Computed values

We ran r²SCAN with spin-orbit coupling on LT-TiPtGe (temperature: 300, doping: 20) and found that its electron m*_cond at n = 10²⁰ cm⁻³ and 300 K is 0.68 m0, its (S²σ)_max for electron doping (CRTA, τ = 10 fs, T = 300 K) is 10.8 μW/(cm K²), its maximum n-type power factor along the best axis at 300 K (τ = 10 fs) is 10.8 μW/(cm K²), its hole m*_cond at p = 10²⁰ cm⁻³ and 300 K is 1.23 m0, its maximum p-type power factor at 300 K (τ = 10 fs) is 10.0 μW/(cm K²) and its peak thermoelectric power factor (PF) for holes along the most favourable axis at 300 K with a constant relaxation time of 10 fs is 10.0 μW/(cm K²).